Computed values

According to r²SCAN, trigonal AlKO8W2 (No. 164) has a shear modulus of 32 GPa and a modulus of elasticity of 78 GPa.